First-principles data

Within optB88-vdW, NbW<sub>3</sub>Se<sub>8</sub> [Pmm2] (uniaxial ε_[100] = -3%, ε<sub>⊥</sub> = 0) is found to have a DOS near E<sub>F</sub> (about ±0.4 eV) of 0.272 states/eV per atom.